DFT results

TaVO5 (Pm) by PBE (remark: doubtful) -> effective mass of electrons 1.33 m0
Pb2ZrHfO6 (P4/mmm) by WC (remark: doubtful) -> effective mass of electrons 0.27 m0
HfTi3O8 (C222), at 8 GPa by PBEsol -> effective mass of electrons 0.60 m0
Al2B2N3As (Pmm2), at 4 GPa by PBEsol -> effective mass of electrons 0.24 m0
AlSc$_{2}$N$_{3}$ (P$\bar{3}$m1) by LDA (remark: doubtful: the gap is so narrow that the bands may be inverted) -> effective mass of electrons 0.29 m0
rutile GeO2 (P42/mnm), -3% biaxial strain in the (001) plane, other dimensions held by LAK -> effective mass of electrons 0.28 m0
GaScP$_{2}$O$_{8}$ (P$\bar{4}$) by r2SCAN -> effective mass of electrons 0.67 m0
ordered Si$_{0.5}$Ge$_{0.5}$ (P3m1), +0.75% shear strain between [1-100] and [0001] by PBEsol (remark: doubtful: the gap is so narrow that the bands may be inverted) -> effective mass of electrons 0.23 m0